## Ti₂Nb₂CN (#156)
vdW-DF-C09 results
N(E) within ~0.2 eV of EF: 0.726 states/eV per atom

## In2CN2O2 (P-3m1)
SevenNet-l3i5 (machine-learned potential) results
formation energy per atom: -0.68 eV per atom